Simulation summary

According to binary-encounter-Bethe (BEB) theory on Hartree-Fock orbitals with an ωB97M-V threshold, gaseous CoCl2(PH3) (name: dichloro(phosphine)cobalt) (remark: not checked against measurements; Hartree-Fock's electronic state may differ from DFT's) has a maximum total ionisation cross section by electron impact of 13.3 Å² and an electron energy at the peak of the ionisation cross section of 72 eV. According to r²SCAN on r²SCAN+rVV10 geometries, a surface O atom (bonded to 2 H and Zr; donating an H bond to O; 0.5 Å above the adsorbate-free surface's top heavy atom) beside reacted EtCOOH (split into C3H5O2 (on Zr) and H (on O)) on hydroxylated monoclinic ZrO2(-111), with 4.5 bridging OH per nm² (coverage 0.75 per nm²) (remark: other products may be lower) has a Bader atomic charge q(O) in the electronic ground state of -1.35 e and a Bader charge of O with the core hole (hole charge included) of -0.86 e. According to optB86b-vdW, a 4-layer MoS<sub>2</sub> slab with stacking order AbA BcB CaC AbA (sites lettered from the bottom, anions in capitals) (remark: not checked against measurements) has a theoretical E<sub>gap</sub> of 1.00 eV. At the ωB97X-D3(BJ) level, gaseous Pt(C2H4)(CO)2 (name: dicarbonyl(ethylene)platinum) shows a charge on the Pt atom from Hirshfeld population analysis (HPA) of 0.23 e, a Hirshfeld fragment charge q(C2H4) of -0.16 e and a Hirshfeld partial charge on each coordinated CO of -0.03 e. At the harmonic transition-state theory on r²SCAN+rVV10//rev-vdW-DF2 level, the reaction H<sub>2</sub>* + Cl* → HCl* + H* on Si-terminated NiSi<sub>2</sub>(111) (remark: the same calculation in rev-vdW-DF2 missed its lab check on barriers) shows a 200 °C forward rate constant per site at unit coverages, log10(k/s⁻¹) of -3.3, a 300 °C forward rate constant per site at unit coverages, log10(k/s⁻¹) of -1.2, a 400 °C forward rate constant per site at unit coverages, log10(k/s⁻¹) of 0.3 and a 300 °C reverse rate constant per site at unit coverages, log10(k/s⁻¹) of 8.3. At the r²SCAN+rVV10 level, a free-standing (110) film of 4 cation layers cut from rutile (P42/mnm) GeO2 (2×1 cell, with 5 H2O taken up on each face per 36 Å² cell) (remark: not checked against measurements; some molecules are loosely bound and turn easily; sensitive to the arrangement of H; the k-mesh can miss a band edge) shows an E<sub>vac</sub> − E<sub>CBM</sub>(bulk) averaged over both faces of 3.08 eV. At the optB88-vdW//rev-vdW-DF2 level, the reaction 4 Zn(C2H5)2(g) + 2 MoOCl3(g) → Mo(s) + MoO2Cl2(g) + 4 Zn(C2H5)Cl(g) + 4 C2H4(g) + 2 H2(g) (remark: this method missed its lab check, putting depositions too far uphill) shows a reaction energy without zero-point or thermal corrections of -0.12 eV, a reaction Gibbs energy at 200 °C with all gaseous species at partial pressures of 1 bar of -3.60 eV, a reaction Gibbs energy at 300 °C with all gaseous species at partial pressures of 1 bar of -4.21 eV and a reaction Gibbs energy at 400 °C with all gaseous species at partial pressures of 1 bar of -4.81 eV. According to PBE0-D3(BJ)//ωB97X-D3(BJ), the gas-phase dissociative electron attachment e⁻ + Ni(vtms)(CO)2 → Ni(vtms)(CO)⁻ + CO (vtms: vinyltrimethylsilane) (remark: not checked against measurements; the double hybrid and the other functionals disagree) has a thermodynamic threshold (T = 0 K) of 0.90 eV.